First-principles data

When defect chalcopyrite zinc indium telluride is calculated with DFT (LDA), the theoretical minimum direct band gap is 0.856 eV. In the lab, it shows a smallest direct gap of 1.87 eV (reflectivity).